DFT results

When $\mathrm{Mg_{Ga}}$ in monoclinic GaAlO$_{3}$ (C2/m, No. 12) is calculated with DD-RSH-CAM (remark: further charges may be stable), the transition level above valence band (+1/0) is 1.77 eV and the transition level below conduction band (+1/0) is 5.24 eV.
We ran HSE06 + SOC on GaN/In0.25Al0.75N on GaN(0001) (remark: the electron barrier from the first layer into the second missed its lab check) and found that its electron barrier from the first layer into the second is 0.030 eV.
When TaIr$_{2}$Zn (Pmmm, No. 47) is calculated with r²SCAN, the quadrupole coupling size (Ir) is 349 MHz and the highest NQR line (Ir) is 175 MHz.
Experimentally, LiI (Fm-3m) has a C44 of 14 GPa (rocksalt, 298 K, room-temperature data). We ran LAK on rock-salt LiI and found that its elastic constant C33 is 30.6 GPa, its elastic constant C44 is 15.1 GPa and its elastic constant C66 is 15.1 GPa.
When Mn4Pt15Sn (P4/mmm) is calculated with r²SCAN + SOC, the orbital moments (spins along c, Sn) is -0.003 μB and the orbital moments (spins along [110], Sn) is 0.000 μB.
When the 121Sb Mössbauer spectrum of PuSb (P4/mmm, No. 123) is calculated with r²SCAN+rVV10, the isomer shift against InSb (Sb) is 0.38 mm/s, the quadrupole coupling (Sb) is -13.90 mm/s and the field gradient Vzz (Sb) is 31.7 ×10²¹ V/m².
When InSbS (Cm, No. 8) is calculated with r²SCAN+rVV10, the rms displacement along one axis at 0 K (In) is 0.044 Å, the rms displacement along one axis at 0 K (Sb) is 0.041 Å and the rms displacement along one axis at 0 K (S) is 0.058 Å.
When BaSrCa$_{2}$S$_{4}$ (Imma, No. 74) is calculated with r²SCAN+rVV10 and r²SCAN, the hole polaron mass is 1.4 m_e.
We ran r²SCAN + SOC on Mo$_{3}$Fe$_{8}$Ir (P3m1, No. 156) and found that its orbital moments (spins along c, Ir) is 0.092 μB and its orbital moments (spins along a, Ir) is 0.108 μB.
When holes in WS$_{2}$ (P-6m2, No. 187) is calculated with r²SCAN + SOC (remark: The undoped crystal's own electrons and holes change the coefficient by 10 μV/K or more up to 10¹⁸ per cm³ at 900 K, and the second set's often at heavier doping and lower temperature too. Those values hang on the gap, and on giving electrons and holes the same relaxation time. r2SCAN usually makes a gap too narrow. HSE06 gives these bands a gap of 1.59 eV), the highest power factor over relaxation time (300 K) is 5.0 ×10¹⁰ W/(m K² s), the highest power factor over relaxation time (600 K) is 14 ×10¹⁰ W/(m K² s) and the highest power factor over relaxation time (900 K) is 27 ×10¹⁰ W/(m K² s).
When BaPt$_{2}$Al$_{3}$ (Cmcm, No. 63) is calculated with r²SCAN, the field gradient Vzz (Pt) is -13.9 ×10²¹ V/m² and the field gradient's asymmetry (Pt) is 0.12.
We ran r²SCAN on a-Ba$_{0.8}$Nb$_{0.2}$O$_{1.3}$ in contact with GaN (remark: a learned potential made the glass) and found that its insulator density is 4.786 g/cm³ and its insulator's optical permittivity is 3.315.